Compound; Case; Functional; Remark; Mo 3d5/2 binding energy (referenced to the Fermi level, calibrated to one measured line) [eV]; Mo 3d5/2 CLS relative to the substrate component [eV]
clean Mo(110) surface; "surface Mo atom (bonded to 10 Mo, and to C of the adsorbate; level with the adsorbate-free surface's top heavy atom) beside intact adsorbed Hf(NEt2)4, areal coverage of 0.65 per square nanometer"; RPBE ΔSCF on r2SCAN+rVV10 geometries; its lab check passed, but had no case like this; 227.64; -0.26